Computed values

crystal, space group, case, theory, remark, result
zincblende ZnSe, F-43m, "In-for-Zn substitution (In_Zn), defect charge of +1", HSE06 hybrid DFT, -, d_In–Se (4 nearest Se) 2.58 Å; stretching force constant between indium and each of its 4 nearest selenium atoms 6.0 eV/Å²
alpha-AlF3, R-3c, interstitial Au, r2SCAN meta-GGA, a lower state may be missing; the spin is unsure; the guest may have taken a host atom's site, number of unpaired electrons in the -1 charge state 0.0
Ti(0001) with 0.8×10¹⁴ Br/cm² on its terrace, -, "etch step *Ti + *Br → TiBr(g) (the Ti is an adatom, and takes Br from the terrace), cell area 1.19 nm²", r2SCAN+rVV10, r2SCAN+rVV10's magnetism here may be an artefact; the saddle may be that of another motion, ZPE(TS) − ZPE(IS) 0.00 eV
oxygen interstitial near the heterointerface of an amorphous Al2O3 film on amorphous In3GaZn2O8, -, "3.4 Å into the amorphous In3GaZn2O8 layer from interface #2, charge-0 geometry bonded to 1 In + 1 O + 1 Zn, charge--2 geometry bonded to 1 In + 2 Zn", HISS, one site in one model; a metastable level in HSE06; the glass itself may hold the carrier; the same calculation in HSE06 missed its lab check, (0/-1) charge transition level above the VBM of amorphous In3GaZn2O8 2.47 eV
cubic BN, -, "Ti-for-B substitution (Ti_B), charge -1, spin 1, about Td symmetry, nucleus: B with 4 N at 1.56 to 1.57 Å, 3.61 Å from the atom with the most spin, mean of 6 alike", HSE06 hybrid DFT, in a test radical the isotropic part was over 25% off the all-electron value, boron-11 hyperfine tensor eigenvalue closest to zero -0.42 MHz; principal ¹¹B hyperfine coupling constant with the second-largest absolute value -0.44 MHz; boron-11 HFC principal value (largest in magnitude) 1.23 MHz; core-polarization correction to the ¹¹B Fermi-contact hyperfine coupling 0.01 MHz
"Al-terminated θ-CuAl2(001) precovered with 2.2 dmap per nm², with AlI3 adsorbed", -, "1.83 nm² cell, dmap: 1-dimethylamino-2-propoxide", rev-vdW-DF2, this method missed its lab check on clean surfaces; the surface itself rearranges, energy of adsorption (negative = exothermic) -2.06 eV
"Zn_Si in C54-TiSi2(131) (Si/Ti termination, site depth 4.6 Å)", -, unit cell with a < b < c, RPBE on rescaled rev-vdW-DF2 geometries, the same calculation in rev-vdW-DF2 missed its lab check on pure metals, E_f(Zn_Si) with respect to solid Zn and Si 1.09 eV
amorphous In-Ga oxide (In:Ga = 1:1), -, "O atom (of a hydroxyl; neighbours Ga at 1.87 Å (which has 4 O), Ga at 1.88 Å (4 O); H at 1.014 Å; 1.01 Å from the defect) at interstitial H (charge +1; as a hydroxyl; nearest metals Ga at 2.3 Å, Ga at 2.4 Å, Ga at 2.7 Å, Ga at 2.8 Å and In at 2.9 Å), 1 eV broadening, energy scale calibrated to ZnO's measured peak", r2SCAN with half a core hole, such values missed their lab check; a learned potential made the glass, onset energy of the oxygen K-edge NEXAFS spectrum at the 0.25 Mb level 534.60 eV; spectral centroid Ec of the oxygen K-edge absorption in the range 528 to 548 eV 540.73 eV; oxygen K-edge absorption peak energy (1st of 2 peaks) 539.3 eV; O K-edge NEXAFS peak energy (2nd peak out of 2) 541.7 eV
"threefold-coordinated Si site (two Si neighbors, one O neighbor) with Cl added to its dangling bond near the HfSiO4/Si(001) boundary", -, "distance from interface 1 0.7 Å, within Si, upper (001) face adjoining HfSiO4", HISS, "one site in one model; the site was built around H, so may be tight; a lower structure may be missing; not checked against measurements", "binding energy of Cl relative to a free Cl atom (positive if bound), charge state 0 before and after binding 3.93 eV; binding energy Eb with respect to a free Cl atom (EF at the Si VBM, Eb > 0 if bound) 3.44 eV; Cl binding energy with respect to the isolated atom, Fermi energy at the centre of the Si band gap (positive if binding is favourable) 3.93 eV; energy gained on binding a free chlorine atom when the Fermi level lies at the conduction band minimum of silicon 3.92 eV"
aluminum diffusion along the CSL heterointerface of Ru(0001) and Ti-terminated TiN(111), -, "domain-matched at 16:13 surface unit cells, 13.9° twist, TiN carrying strains of 0.3% and 0.3%", r2SCAN meta-GGA, this method missed its lab check; an idealized interface, energy of substitutional Al relative to the lowest-energy Al configuration there 0.00 eV; excess energy of the Al_Ru–V_Ru defect complex over the most favorable Al state there 1.58 eV
substitutional Ga on the Ta site in amorphous Cu50Ta50, -, averaged over the different sites, RPBE on r2SCAN geometries, the same calculation in r2SCAN missed its lab check; a learned potential made the glass; only 2 sites gave a value; sites were chosen for an easy hop of the host's atom, relative activation energy for vacancy hopping vs Ta (barrier difference less binding) -0.17 eV
Al in place of Si at the coincident-lattice interface between the Si-terminated (111) face of CoSi2 and the N-terminated (000-1) face of wurtzite AlN, -, "most stable solute position, Γ = 1/1.10 atoms/nm², 9:13 interface supercell, twisted by 13.9°, AlN lattice strained 0.7% and 0.7%", r2SCAN meta-GGA, "an idealized interface, with no sites tried inside the AlN", "distance between the aluminum solute and its closest nitrogen neighbor 2.09 Å; distance between the aluminum solute and its closest cobalt neighbor 2.37 Å; distance between the aluminum solute and its closest silicon neighbor 2.58 Å; smallest Al-Al spacing around the solute, measured from the solute atom 2.66 Å; Bader charge on the Al solute atom 2.29 e; Voronoi volume VV of solute Al 11.7 Å³"
"initially bare GaN(10-10), after adsorbing 12.2 F per nm²", -, "reaction 1/2 F2(g) → F(surface), 0.99 nm² cell", HSE06//r2SCAN+rVV10, "not checked against measurements; a rebuilt layer, which a real surface needn't reach; this coverage is unstable against its neighbours, or a lower structure was missed", mean ΔE_rxn from 8.1 nm⁻² up to this coverage -2.59 eV
monoclinic HfO2, -, "complex formed by a Sr-for-Hf substitution and H in an interstitial position (Sr_Hf–H_i), ground-state structure at each charge state q", HSE06 hybrid DFT, the pair may not be bound; not checked against measurements, "relaxation volume at charge -3, Fermi level at the top of the valence band 16.5 Å³; relaxation volume for q = -3, EF at the CBM 16.3 Å³; biaxial strain coefficient of the formation energy ((001) plane, tensile strain positive) in charge state -3, Fermi energy at the valence-band maximum -335 meV/%; formation energy change per unit tensile strain under [100] uniaxial stress, q = -3, EF at the valence band maximum -185 meV/%"
periclase (MgO), -, "Pb-for-Mg substitution (Pb_Mg), charge +1, spin 1/2, about Oh symmetry, nucleus: Mg with 6 O at 2.03 to 2.11 Å, 4.27 Å from the atom with the most spin, mean of 6 alike", DD-PBE0 on HSE06 geometries, -, ²⁵Mg quadrupolar coupling constant CQ -3.67 MHz; Voronoi spin population of the atom 0.007 electrons
SiO2 on Si(001), -, "Si dangling bond (backed by three Si, a centre of the Pb family) with added H near the interface, 1.0 Å into the Si from interface 1", HISS, one site in one model; a lower structure may be missing; the same calculation in HSE06 missed its lab check, "binding energy of H relative to a free H atom (positive if bound), charge state 0 before and after binding 3.54 eV; binding energy Eb with respect to a free H atom (EF at the Si VBM, Eb > 0 if bound) 3.54 eV; H binding energy with respect to the isolated atom, Fermi energy at the centre of the Si band gap (positive if binding is favourable) 3.54 eV; energy gained on binding a free hydrogen atom when the Fermi level lies at the conduction band minimum of silicon 3.23 eV"
the aqueous cleavage of the W-N bond of WO2(OH)-NHWO2OH (a cluster model of the oxidised surface of a nitride of W) by F⁻, -, "3 further explicit waters, etchant at 1 mol/L, a path on which the metal first binds the new group", ωB97M-V/C-PCM//B3LYP-D4, "this method missed its lab check; the change with temperature is unreliable; the metal has fewer neighbors than in many solids, so may react far more easily than its film; the metal may hold too few waters; ωB97M-V's barriers on metals are below measured ones; forms with a further bridge, which can be much lower, were left out", log10 of the pseudo-first-order Eyring rate constant per bond in s⁻¹ at 80 °C and 1 mol/L etchant 4.9
pristine copper (111) substrate, -, "surface Cu atom (bonded to 9 Cu, and to Al of the adsorbate; level with the adsorbate-free surface's top heavy atom) beside intact adsorbed AlH3(NMe3), 1.14 nm⁻² coverage", r2SCAN+rVV10, "at best metastable, as a reacted form is lower", minimum Cu–Cu bond length 2.47 Å; Cu-Cu bond length (max) 2.57 Å; Cu(surface)-Al(adsorbate) bond distance 2.74 Å
ordered Hf0.5Zr0.5O2, Pc, "complex formed by an Y-for-Zr substitution and H in an interstitial position (Y_Zr–H_i), polar orthorhombic phase, Hf and Zr in alternate (001) planes, charge +1, spin 1/2, about C1 symmetry, nucleus: O with 2 Hf at 2.08 to 2.13 Å, 1 Zr at 2.21 Å and 1 Y at 3.02 Å, 2.72 Å from the atom with the most spin", HSE06 hybrid DFT, "a lower, rearranged state exists", site-projected net spin of p character (PAW sphere) 0.040 electrons
non-crystalline Si3N4 with areal densities of 4.3 fluorine atoms/nm² and 4.3 NH groups/nm², -, "etch step (*N)2SiF2 + ClF3(g) → (*N)SiF3 + *N(ClF2) (ClF3 breaking the Si-N back bond; once the site has reacted with 1 HF), site: Si, initial bonds: F 1.58 Å, F 1.58 Å, N 1.72 Å, N 1.74 Å, bond broken: 1.72 Å, cell area: 1.16 nm²", r2SCAN+rVV10, "one patch of a glass that a learned potential made; one site of one small amorphous model; the surface is metastable, as it has a lower form; so low a frequency is only rough", lower limit of the transition-state imaginary vibrational frequency 144 1/cm
Ge, Fd-3m, "ordered alloy with zinc at a site fraction x = 1/16 on the germanium sublattice, F-43m Ge15Zn cell, zero net charge, (111)[11-2] shear deformation with all other strains free to relax", HSE06 on r2SCAN geometries, on a coarse k-mesh that may miss the band edges, "band gap at the r2SCAN peak stress (highest occupied to lowest unoccupied level, zero if the solute adds carriers) 0.00 eV"
Zn2SiO4 in non-crystalline form, -, "reaction Zn-O + NH3 → Zn-NH2 + H-O of one molecule with one Zn-O bond, after reaction at a representative 1.94 Å Zn–O bond, attacked Zn with 4 O neighbours, leaving O with 1 Si and 2 Zn at 106°, 113° to the bond", r2SCAN+rVV10, a learned potential made the glass; other bonds change too; the attacked bond doesn't fully break, Bader charge on Zn at the site of attack 1.31 e; net atomic charge of the leaving O from Bader analysis -1.46 e; Bader charge of the molecule-derived N -1.31 e; net Bader charge on the transferring H 0.64 e
H/Si(001)-(2×1) (fully covered apart from the reacting sites), -, "those unreacted Si-H bonds that were held in place (14 per cell) around the step GeH3* → GeH* + H2(g) (at the two atoms of one dimer (Ge-GeH3 and Ge-H)), simulation cell of 2.4 nm²", finite-field PBEsol, not checked against measurements; the product may have lower forms; each bond is taken as a local mode, "summed IR stretch intensity (after the step, E ⊥ surface) 166 km/mol"
pristine Ru(0001) slab, -, "band of the W-F stretch of F bonded to Ru and W (the higher in wavenumber of 2 such; one mode per cell) at the reacting site before the step WF5* → WF4* + F* (earlier: WF6 dissociates at its bond to F), simulation cell of 1.0 nm²", GGA-PBEsol, not checked against measurements, per-cell infrared absorption intensity for light polarized normal to the surface 0.0 km/mol
reaction Ni(CH2CHCH2)(Cp)* → Ni(CH2CCH2)(Cp)* + H* on Ni-terminated δ-Ni2Si(100) (axes b < a < c) precovered with 22.9 Ni per nm², -, A = 1.05 nm², harmonic transition-state theory on rev-vdW-DF2, "this method missed its lab check on clean surfaces' barriers; an adsorbate's ring lies on the surface, and has nearly left its metal; an adsorbed state may be short-lived; the program warned about an electronic state; may be too fast, as any rise to the separated fragments isn't counted", decadic logarithm of the forward rate coefficient in s⁻¹ at 200 °C 3.0; decadic logarithm of the forward rate coefficient in s⁻¹ at 300 °C 4.8; decadic logarithm of the forward rate coefficient in s⁻¹ at 400 °C 6.0
α-Al2O3, R-3c, "vacancy of O next to a vacancy of O, net spin 0 μB at charge +2 and 1 μB at charge +1", HISS, "such barriers missed their lab check, and real ones can be far lower", "height of the crossing point above the initial-state minimum in the configuration coordinate diagram, hole capture at q = +1 2.29 eV; hole capture barrier from Marcus theory (initial charge state +1) 2.25 eV"
orthorhombic Hf0.5Zr0.5O2(100)/amorphous SiO2 stack, -, Zr atom (bonded to 1 H at 2.03 Å and 6 O at 2.07 to 2.50 Å; bonded to the added H; 1.4 Å into the orthorhombic Hf0.5Zr0.5O2 from the interface) at an O vacancy with added 2 H (charge +2; 0.7 Å into the amorphous SiO2 from the interface) in a stack, HSE06 ΔSCF, atoms' shifts narrowly missed their lab check; one small model of the interface; the alloy is an ordered stand-in; includes a wider rearrangement of the stack, "ΔBE (Zr 3d, same atom, with defect minus without) 0.47 eV"
amorphous In-Ga-Zn oxide (In:Ga:Zn = 3:1:1), -, "O atom (neighbours Ga at 1.85 Å (which has 3 O), Ga at 1.89 Å (4 O), In at 2.24 Å (4 O); 2.6 Å from the defect) at an O vacancy with one H 3.0 Å away (charge 0; as H on metal; the missing O was bonded to 2 In, 1 Ga and 1 Zn; the metals nearest to the vacant site are In at 2.0 Å, In at 2.1 Å, In at 2.5 Å, Zn at 2.6 Å and Ga at 3.2 Å)", LAK on r2SCAN geometries, not checked against measurements; a learned potential made the glass; this form is never the stable one in HSE06, ¹⁷O isotropic hyperfine coupling constant -54.5 MHz; ¹⁷O hyperfine coupling Axx (smallest-magnitude principal value) -45.8 MHz; ¹⁷O hyperfine principal value (intermediate in magnitude) -46.3 MHz; principal value of A(¹⁷O) with the largest magnitude -71.5 MHz
diffusion of the pair of substitutional Co and a vacancy on Rh sites along the Σ3 (111)[1-10] symmetric tilt grain boundary in CsCl-type RhAl, -, -, RPBE, not checked against measurements; a path might leave an antisite behind; may depend on the cell's width, "diffusion barrier along [1-10] 2.25 eV; diffusion barrier along [11-2] 2.25 eV; lowest-direction migration energy relative to bulk -0.99 eV; migration barrier in the easiest direction minus the bulk's, plus the segregation energy -1.15 eV"
HCOOH* decomposition to COOH* and H* on the (211) face of rhodium carrying 1.7 acetylacetonate groups per square nanometer, -, "1.78 nm² cell, acac: acetylacetonate", r2SCAN+rVV10//rev-vdW-DF2, not checked against measurements; the slab's lower magnetic state isn't used, reaction energy at infinite separation of the adsorbed species -1.05 eV
[Ni(CH2N5)2(OH)(H2O)3]⁻(aq), -, "octahedral, triplet, ligand bound by 2 ring N; ligand, in any protonation state: 5-aminotetrazolate", B3LYP-D4/C-PCM with no outer waters, a species may have a lower form, O–H bond length for the most positively charged H 0.970 Å; ZPE 510.0 kJ/mol; nickel coordination number (CN) 6
antiferrodistortive SrTiO3, -, "Rh-for-Ti substitution (Rh_Ti), overall spin moment 1 μB when the defect charge is 0, 0 μB when it is -1", HISS, "depends on the cell's size; may include a distortion of the host itself; from an extrapolated curve; such barriers missed their lab check, and real ones can be far lower", "height of the crossing point above the initial-state minimum in the configuration coordinate diagram, hole capture at q = -1 0.12 eV"